Simulation summary

r2SCAN gives tetragonal Al₃CuPd₄ (P4/mmm, #123) (remark: metallic, and in good metals electrons carry most of the heat) an electron thermal conductivity ke at 300 K (WF law) of 96 W m⁻¹ K⁻¹, a Pugh's ductility index (B/G) of 3.46, a longitudinal speed of sound of 5.28 km/s, a shear wave velocity of 2.41 km/s, a mean sound velocity vm of 2.72 km/s, a TD of 336 K and an amorphous limit of the lattice thermal conductivity of 0.97 W m⁻¹ K⁻¹.
r2SCAN gives orthorhombic GaNb₆C₄ (Cmcm, #63) (remark: metallic, and in good metals electrons carry most of the heat) an electron thermal conductivity ke at 300 K (WF law) of 13 W m⁻¹ K⁻¹, a Pugh's ductility index (B/G) of 1.74, a longitudinal speed of sound of 7.34 km/s, a shear wave velocity of 4.19 km/s, a mean sound velocity vm of 4.65 km/s, a TD of 589 K and an amorphous limit of the lattice thermal conductivity of 1.6 W m⁻¹ K⁻¹.
r2SCAN gives trigonal CuNiSb₂ (P-3m1, #164) (remark: metallic, and in good metals electrons carry most of the heat) an electron thermal conductivity ke at 300 K (WF law) of 80 W m⁻¹ K⁻¹, a Pugh's ductility index (B/G) of 2.36, a longitudinal speed of sound of 4.38 km/s, a shear wave velocity of 2.28 km/s, a mean sound velocity vm of 2.55 km/s, a TD of 288 K and an amorphous limit of the lattice thermal conductivity of 0.72 W m⁻¹ K⁻¹.
r2SCAN predicts that tetragonal Ga₆PdLa (P4/mmm, #123) (remark: metallic, and in good metals electrons carry most of the heat) has an electron thermal conductivity ke at 300 K (WF law) of 31 W m⁻¹ K⁻¹, a Pugh's ductility index (B/G) of 2.93, a longitudinal speed of sound of 4.18 km/s, a shear wave velocity of 2.03 km/s, a mean sound velocity vm of 2.28 km/s, a TD of 254 K and an amorphous limit of the lattice thermal conductivity of 0.64 W m⁻¹ K⁻¹.
r2SCAN gives FeB-type CuLa (remark: metallic, and in good metals electrons carry most of the heat) an electron thermal conductivity ke at 300 K (WF law) of 8.5 W m⁻¹ K⁻¹, a Pugh's ductility index (B/G) of 3.84, a longitudinal speed of sound of 3.23 km/s, a shear wave velocity of 1.42 km/s, a mean sound velocity vm of 1.60 km/s, a TD of 164 K and an amorphous limit of the lattice thermal conductivity of 0.40 W m⁻¹ K⁻¹.
r2SCAN gives monoclinic InPtPd (C2/m, #12) (remark: metallic, and in good metals electrons carry most of the heat) an electron thermal conductivity ke at 300 K (WF law) of 94 W m⁻¹ K⁻¹, a Pugh's ductility index (B/G) of 3.22, a longitudinal speed of sound of 4.15 km/s, a shear wave velocity of 1.94 km/s, a mean sound velocity vm of 2.19 km/s, a TD of 256 K and an amorphous limit of the lattice thermal conductivity of 0.69 W m⁻¹ K⁻¹.
r2SCAN gives Sc2InS (R3m) (remark: metallic, and in good metals electrons carry most of the heat) an electron thermal conductivity ke at 300 K (WF law) of 22 W m⁻¹ K⁻¹, a Pugh's ductility index (B/G) of 1.66, a longitudinal speed of sound of 5.53 km/s, a shear wave velocity of 3.20 km/s, a mean sound velocity vm of 3.55 km/s, a TD of 383 K and an amorphous limit of the lattice thermal conductivity of 0.87 W m⁻¹ K⁻¹.
r2SCAN predicts that tetragonal GaRu₂Ge (P4/mmm, #123) (remark: metallic, and in good metals electrons carry most of the heat) has a κe at 300 K (Wiedemann–Franz, PBEsol) of 59 W m⁻¹ K⁻¹, a Pugh's ductility index (B/G) of 2.85, a longitudinal speed of sound of 5.61 km/s, a shear wave velocity of 2.74 km/s, a mean sound velocity vm of 3.08 km/s, a TD of 385 K and an amorphous limit of the lattice thermal conductivity of 1.1 W m⁻¹ K⁻¹.
r2SCAN predicts that Rh2CuGa (Fm-3m) (remark: metallic, and in good metals electrons carry most of the heat) has an electron thermal conductivity ke at 300 K (WF law) of 110 W m⁻¹ K⁻¹, a Pugh's ductility index (B/G) of 2.58, a longitudinal speed of sound of 5.52 km/s, a shear wave velocity of 2.79 km/s, a mean sound velocity vm of 3.13 km/s, a TD of 395 K and an amorphous limit of the lattice thermal conductivity of 1.1 W m⁻¹ K⁻¹.
r2SCAN predicts that cubic Hf₄N (Pm-3m, #221) (remark: metallic, and in good metals electrons carry most of the heat) has a κe at 300 K (Wiedemann–Franz, PBEsol) of 29 W m⁻¹ K⁻¹, a Pugh's ductility index (B/G) of 1.79, a longitudinal speed of sound of 4.48 km/s, a shear wave velocity of 2.53 km/s, a mean sound velocity vm of 2.82 km/s, a TD of 319 K and an amorphous limit of the lattice thermal conductivity of 0.77 W m⁻¹ K⁻¹.
r2SCAN predicts that hexagonal RuO₃ (P6₃22, #182) (remark: metallic, and in good metals electrons carry most of the heat) has an electron thermal conductivity ke at 300 K (WF law) of 19 W m⁻¹ K⁻¹, a Pugh's ductility index (B/G) of 1.51, a longitudinal speed of sound of 7.48 km/s, a shear wave velocity of 4.44 km/s, a mean sound velocity vm of 4.92 km/s, a TD of 669 K and an amorphous limit of the lattice thermal conductivity of 1.9 W m⁻¹ K⁻¹.
r2SCAN predicts that rhombohedral Zr₈C₅N₃ (R-3m, #166) (remark: metallic, and in good metals electrons carry most of the heat) has an electron thermal conductivity ke at 300 K (WF law) of 52 W m⁻¹ K⁻¹, a Pugh's ductility index (B/G) of 1.34, a longitudinal speed of sound of 8.45 km/s, a shear wave velocity of 5.17 km/s, a mean sound velocity vm of 5.71 km/s, a TD of 728 K and an amorphous limit of the lattice thermal conductivity of 1.9 W m⁻¹ K⁻¹.
r2SCAN gives cubic Co₂₀Mn₃B₆ (Fm-3m, #225) (remark: metallic, and in good metals electrons carry most of the heat) a κe at 300 K (Wiedemann–Franz, PBEsol) of 5.2 W m⁻¹ K⁻¹, a Pugh's ductility index (B/G) of 1.87, a longitudinal speed of sound of 6.46 km/s, a shear wave velocity of 3.61 km/s, a mean sound velocity vm of 4.01 km/s, a TD of 559 K and an amorphous limit of the lattice thermal conductivity of 1.7 W m⁻¹ K⁻¹.
r2SCAN gives Hf4Zr3N8 (C2/m) (remark: metallic, and in good metals electrons carry most of the heat) an electron thermal conductivity ke at 300 K (WF law) of 38 W m⁻¹ K⁻¹, a Pugh's ductility index (B/G) of 1.41, a longitudinal speed of sound of 6.93 km/s, a shear wave velocity of 4.19 km/s, a mean sound velocity vm of 4.63 km/s, a TD of 595 K and an amorphous limit of the lattice thermal conductivity of 1.6 W m⁻¹ K⁻¹.
r2SCAN gives YRh2Ge2 (I4/mmm) (remark: metallic, and in good metals electrons carry most of the heat) an electron thermal conductivity ke at 300 K (WF law) of 28 W m⁻¹ K⁻¹, a Pugh's ductility index (B/G) of 2.03, a longitudinal speed of sound of 5.35 km/s, a shear wave velocity of 2.92 km/s, a mean sound velocity vm of 3.26 km/s, a TD of 374 K and an amorphous limit of the lattice thermal conductivity of 0.93 W m⁻¹ K⁻¹.
r2SCAN predicts that hexagonal Zn₄HfMg (P6/mmm, #191) (remark: metallic, and in good metals electrons carry most of the heat) has an electron thermal conductivity ke at 300 K (WF law) of 66 W m⁻¹ K⁻¹, a Pugh's ductility index (B/G) of 1.53, a longitudinal speed of sound of 4.46 km/s, a shear wave velocity of 2.64 km/s, a mean sound velocity vm of 2.92 km/s, a TD of 342 K and an amorphous limit of the lattice thermal conductivity of 0.84 W m⁻¹ K⁻¹.